Computed values

α-Al2O3 (R-3c), N on O's site next to Y on Al's site, in its lowest form at each charge by DD-r2SCAN (remark: the pair may not be bound; not checked against measurements) -> lowest eigenvalue of the elastic dipole tensor in charge state -1, with the Fermi level at the VBM (positive for lattice expansion) 14.9 eV, second-largest principal value of the elastic dipole tensor Pij at q = -1 with the Fermi level at the valence band edge (positive sign for expansion) 34.9 eV, highest elastic dipole principal value for the defect with charge -1, Fermi level at the top of the valence band (expansion positive) 36.7 eV
disilicon dinitride oxide (Cmc21, #36), interstitial Be atom, minimum-energy geometry along the jump path by HSE (remark: a rival form or path lies close; not checked against measurements) -> lowest eigenvalue of the elastic dipole tensor in charge state +2, with the Fermi level at the VBM (positive for lattice expansion) -10.1 eV, second-largest principal value of the elastic dipole tensor Pij at q = +2 with the Fermi level at the valence band edge (positive sign for expansion) -1.5 eV, highest elastic dipole principal value for the defect with charge +2, Fermi level at the top of the valence band (expansion positive) 1.0 eV
wurtzite AlN (P63mc), B on Al's site next to Ca on Al's site, in its lowest form at each charge by HSE (remark: not checked against measurements) -> lowest eigenvalue of the elastic dipole tensor in charge state -1, with the Fermi level at the VBM (positive for lattice expansion) -3.9 eV, second-largest principal value of the elastic dipole tensor Pij at q = -1 with the Fermi level at the valence band edge (positive sign for expansion) 8.6 eV, highest elastic dipole principal value for the defect with charge -1, Fermi level at the top of the valence band (expansion positive) 23.3 eV
HfSiO4 (I41/amd), P on Si's site next to Si on Hf's site, in its lowest form at each charge by HSE (remark: not checked against measurements) -> lowest eigenvalue of the elastic dipole tensor in charge state +1, with the Fermi level at the VBM (positive for lattice expansion) -24.0 eV, second-largest principal value of the elastic dipole tensor Pij at q = +1 with the Fermi level at the valence band edge (positive sign for expansion) -17.1 eV, highest elastic dipole principal value for the defect with charge +1, Fermi level at the top of the valence band (expansion positive) -2.4 eV
3C-SiC (F-43m), P on Si's site next to a vacancy of Si, in its lowest form at each charge by HSE (remark: the spin is unsure; not checked against measurements) -> lowest eigenvalue of the elastic dipole tensor in charge state 0 (positive for lattice expansion) -1.5 eV, intermediate principal elastic dipole component, charge 0 (sign convention: positive = expansive) -0.8 eV, P1 in the 0 charge state (elastic dipole principal values ordered P1 ≥ P2 ≥ P3, positive for dilatation of the crystal) 1.2 eV
baddeleyite-type hafnia, Sc atom occupying a Hf lattice site complexed with a Mg atom occupying a Hf lattice site, most stable geometry for each charge state by r²SCAN (remark: the supercell may bias an open shell's anisotropy; not checked against measurements) -> lowest eigenvalue of the elastic dipole tensor in charge state 0 (positive for lattice expansion) -5.3 eV, intermediate principal elastic dipole component, charge 0 (sign convention: positive = expansive) -0.5 eV, P1 in the 0 charge state (elastic dipole principal values ordered P1 ≥ P2 ≥ P3, positive for dilatation of the crystal) 6.0 eV
rutile tin dioxide, In atom occupying a Sn lattice site complexed with an In atom occupying a Sn lattice site, most stable geometry for each charge state by HSE (remark: the supercell may bias an open shell's anisotropy; not checked against measurements) -> lowest eigenvalue of the elastic dipole tensor in charge state -1, with the Fermi level at the VBM (positive for lattice expansion) 7.7 eV, second-largest principal value of the elastic dipole tensor Pij at q = -1 with the Fermi level at the valence band edge (positive sign for expansion) 15.2 eV, highest elastic dipole principal value for the defect with charge -1, Fermi level at the top of the valence band (expansion positive) 17.1 eV
β-Ga2O3 (C2/m), Li on Ga's site next to Sn on Ga's site, in its lowest form at each charge by HSE (remark: the supercell may bias an open shell's anisotropy; not checked against measurements) -> lowest eigenvalue of the elastic dipole tensor in charge state 0 (positive for lattice expansion) 7.4 eV, intermediate principal elastic dipole component, charge 0 (sign convention: positive = expansive) 10.3 eV, P1 in the 0 charge state (elastic dipole principal values ordered P1 ≥ P2 ≥ P3, positive for dilatation of the crystal) 11.8 eV
wurtzite gallium nitride, Ga-site vacancy complexed with a S atom occupying a N lattice site, most stable geometry for each charge state by r²SCAN (remark: not checked against measurements) -> lowest eigenvalue of the elastic dipole tensor in charge state -1, with the Fermi level at the VBM (positive for lattice expansion) 6.5 eV, second-largest principal value of the elastic dipole tensor Pij at q = -1 with the Fermi level at the valence band edge (positive sign for expansion) 9.8 eV, highest elastic dipole principal value for the defect with charge -1, Fermi level at the top of the valence band (expansion positive) 15.6 eV
diamond-cubic germanium, Re on a lattice site, most stable geometry for each charge state by r²SCAN -> lowest eigenvalue of the elastic dipole tensor in charge state 0 (positive for lattice expansion) -0.1 eV, intermediate principal elastic dipole component, charge 0 (sign convention: positive = expansive) -0.1 eV, P1 in the 0 charge state (elastic dipole principal values ordered P1 ≥ P2 ≥ P3, positive for dilatation of the crystal) 0.8 eV
ordered Hf0.5Zr0.5O2 (Pc, #7), Ta atom occupying a Hf lattice site complexed with an Al atom occupying a Zr lattice site, ordered alloy, ground-state structure in each charge state by DD-r2SCAN (remark: not checked against measurements) -> lowest eigenvalue of the elastic dipole tensor in charge state -2, with the Fermi level at the VBM (positive for lattice expansion) -5.7 eV, second-largest principal value of the elastic dipole tensor Pij at q = -2 with the Fermi level at the valence band edge (positive sign for expansion) 0.3 eV, highest elastic dipole principal value for the defect with charge -2, Fermi level at the top of the valence band (expansion positive) 10.3 eV
cubic Y2O3 (Ia-3), Ca on Y's site next to Ge on Y's site, in its lowest form at each charge by r²SCAN (remark: not checked against measurements) -> lowest eigenvalue of the elastic dipole tensor in charge state 0 (positive for lattice expansion) -9.7 eV, intermediate principal elastic dipole component, charge 0 (sign convention: positive = expansive) -7.8 eV, P1 in the 0 charge state (elastic dipole principal values ordered P1 ≥ P2 ≥ P3, positive for dilatation of the crystal) -4.3 eV
zirconium silicate (I41/amd, #141), O-site vacancy complexed with a Cl atom occupying an O lattice site, minimum-energy geometry along the jump path by r²SCAN (remark: not checked against measurements) -> lowest eigenvalue of the elastic dipole tensor in charge state +1, with the Fermi level at the VBM (positive for lattice expansion) -2.1 eV, second-largest principal value of the elastic dipole tensor Pij at q = +1 with the Fermi level at the valence band edge (positive sign for expansion) 5.0 eV, highest elastic dipole principal value for the defect with charge +1, Fermi level at the top of the valence band (expansion positive) 21.9 eV
zinc blende gallium phosphide (F-43m, #216), Cr atom occupying a Ga lattice site, most stable geometry for each charge state by DD-r2SCAN (remark: not checked against measurements) -> lowest eigenvalue of the elastic dipole tensor in charge state -1, with the Fermi level at the VBM (positive for lattice expansion) -1.9 eV, second-largest principal value of the elastic dipole tensor Pij at q = -1 with the Fermi level at the valence band edge (positive sign for expansion) 3.3 eV, highest elastic dipole principal value for the defect with charge -1, Fermi level at the top of the valence band (expansion positive) 3.3 eV
monoclinic ZrO2 (P21/c), Cl on O's site next to La on Zr's site, in its lowest form at each charge by r²SCAN (remark: not checked against measurements) -> lowest eigenvalue of the elastic dipole tensor in charge state 0 (positive for lattice expansion) 9.0 eV, intermediate principal elastic dipole component, charge 0 (sign convention: positive = expansive) 22.7 eV, P1 in the 0 charge state (elastic dipole principal values ordered P1 ≥ P2 ≥ P3, positive for dilatation of the crystal) 37.7 eV
zinc-blende GaAs (F-43m), interstitial Ir, in its lowest form at each charge by DD-r2SCAN -> lowest eigenvalue of the elastic dipole tensor in charge state 0 (positive for lattice expansion) 6.0 eV, intermediate principal elastic dipole component, charge 0 (sign convention: positive = expansive) 7.9 eV, P1 in the 0 charge state (elastic dipole principal values ordered P1 ≥ P2 ≥ P3, positive for dilatation of the crystal) 12.2 eV
gallium antimonide-I, Sb-site vacancy complexed with a Ga-site vacancy, most stable geometry for each charge state by DD-r2SCAN (remark: not checked against measurements) -> lowest eigenvalue of the elastic dipole tensor in charge state 0 (positive for lattice expansion) -2.6 eV, intermediate principal elastic dipole component, charge 0 (sign convention: positive = expansive) 1.3 eV, P1 in the 0 charge state (elastic dipole principal values ordered P1 ≥ P2 ≥ P3, positive for dilatation of the crystal) 1.3 eV
zinc-blende InP (F-43m), interstitial Be, in the lowest form on its migration path by GGA-PBEsol (remark: a rival form or path lies close; the same calculation in r2SCAN missed its lab check) -> lowest eigenvalue of the elastic dipole tensor in charge state +2, with the Fermi level at the VBM (positive for lattice expansion) 3.4 eV, second-largest principal value of the elastic dipole tensor Pij at q = +2 with the Fermi level at the valence band edge (positive sign for expansion) 3.4 eV, highest elastic dipole principal value for the defect with charge +2, Fermi level at the top of the valence band (expansion positive) 7.3 eV
rock salt tantalum carbide (Fm-3m, #225), Ta-site vacancy complexed with a Ni atom occupying a Ta lattice site, minimum-energy geometry along the jump path by r²SCAN (remark: a rival form or path lies close; not checked against measurements) -> P_min, lowest principal value of the elastic dipole tensor Pij (P > 0 for expansion) -10.4 eV, median of the three elastic dipole tensor eigenvalues (positive when the crystal tends to expand) -4.8 eV, highest principal component of the elastic dipole tensor, P_max (positive for expansion of the host) -1.5 eV
beta-Si3N4 (P63/m), Mg on Si's site next to Si on N's site, in its lowest form at each charge by r²SCAN (remark: the supercell may bias an open shell's anisotropy; not checked against measurements) -> lowest eigenvalue of the elastic dipole tensor in charge state 0 (positive for lattice expansion) -1.9 eV, intermediate principal elastic dipole component, charge 0 (sign convention: positive = expansive) 12.4 eV, P1 in the 0 charge state (elastic dipole principal values ordered P1 ≥ P2 ≥ P3, positive for dilatation of the crystal) 22.4 eV
fluorite calcium fluoride, Ca-site vacancy complexed with an Al atom occupying a Ca lattice site, minimum-energy geometry along the jump path by HSE (remark: a rival form or path lies close; not checked against measurements) -> lowest eigenvalue of the elastic dipole tensor in charge state -1, with the Fermi level at the VBM (positive for lattice expansion) 4.2 eV, second-largest principal value of the elastic dipole tensor Pij at q = -1 with the Fermi level at the valence band edge (positive sign for expansion) 6.1 eV, highest elastic dipole principal value for the defect with charge -1, Fermi level at the top of the valence band (expansion positive) 7.2 eV
hexagonal germania, interstitial Sn atom, minimum-energy geometry along the jump path by HSE (remark: depends on the cell's size; a rival form or path lies close; not checked against measurements) -> lowest eigenvalue of the elastic dipole tensor in charge state +4, with the Fermi level at the VBM (positive for lattice expansion) -11.0 eV, second-largest principal value of the elastic dipole tensor Pij at q = +4 with the Fermi level at the valence band edge (positive sign for expansion) -6.6 eV, highest elastic dipole principal value for the defect with charge +4, Fermi level at the top of the valence band (expansion positive) -2.0 eV
BN (F-43m), Mg on B's site next to a vacancy of N, in its lowest form at each charge by DD-r2SCAN (remark: not checked against measurements) -> lowest eigenvalue of the elastic dipole tensor in charge state +1, with the Fermi level at the VBM (positive for lattice expansion) 12.1 eV, second-largest principal value of the elastic dipole tensor Pij at q = +1 with the Fermi level at the valence band edge (positive sign for expansion) 23.2 eV, highest elastic dipole principal value for the defect with charge +1, Fermi level at the top of the valence band (expansion positive) 23.2 eV
CuAu-I ordered In0.5Ga0.5As (P-4m2, #115), vanadium atom occupying a Ga lattice site, ordered alloy, ground-state structure in each charge state by HSE (remark: not checked against measurements) -> lowest eigenvalue of the elastic dipole tensor in charge state 0 (positive for lattice expansion) -0.3 eV, intermediate principal elastic dipole component, charge 0 (sign convention: positive = expansive) 0.9 eV, P1 in the 0 charge state (elastic dipole principal values ordered P1 ≥ P2 ≥ P3, positive for dilatation of the crystal) 0.9 eV